Computed values

Calculations on Sm4AlS2 (Cmcm) with r2SCAN+rVV10 (remark: 4f moments left out; the magnetic order is undecided) yield a magnetization M of 0.12 μB per atom.